DFT results

[PBEsol] La4Cu2O (100) (I4/mmm), 4.9 Å thick layer: D(E) averaged from about 0.2 eV below to about 0.2 eV above E_F = 1.197 states/eV per atom
[GAM] Ti3SnC (C2/m), V substituting for Ti (site 2 of 2), 1 in 18: D(E) averaged from about 0.4 eV below to about 0.4 eV above E_F = 0.933 states/eV per atom
[PBEsol] Sc4InGa (Amm2): volume per atom = 21.1 Å^3/atom
[r2SCAN] Cu2AlBSe4 (I-4), (100) surface, 13.4 Å film: E_vac − E_CBM = 4.91 eV
[PBEsol] Ir4Rh (R-3m), neutral Rh-on-Ir antisite (next to 9 Ir and 3 Rh), 35-atom cell: D(E) averaged from about 0.4 eV below to about 0.4 eV above E_F = 1.023 states/eV per atom
[r2SCAN] CdHgS2 (I-42d): calculated largest gap near E_F = 0.639 eV, calculated gap between the highest occupied and lowest unoccupied levels = 0.639 eV
[r²SCAN+SOC] In3Ga3AlSb7 (P1), neutral Al interstitial, 28-atom cell, from the pure elements (remark: doubtful: it includes the strain energy of another functional's geometry): ΔE_f = 2.32 eV
[PBEsol] PtPdIn (C2/m), neutral Pt monovacancy (next to 6 In, 4 Pd and 2 Pt), pure-element reservoirs, 36-atom supercell: ΔE_f = 1.31 eV
[DD-r²SCANH] CsBe2I5 (C2), neutral Cs monovacancy, calculated in a cell of 32 atoms: net spin magnetic moment per cell = 1 μ_B, largest atomic spin magnetic moment = 0.066 μ_B
[r2SCAN] MgYPd (Pnma), (001) surface, 17.1 Å film: work function Φ = 3.09 eV
[PBEsol] La3Pd4Ga4 (Immm): E_form = -0.81 eV/atom
[PBEsol] ScBi2InO6 (R3), Pb-for-Bi substitution (site 2 of 2), 1 of 8 replaced: ΔE_sub = 1.20 eV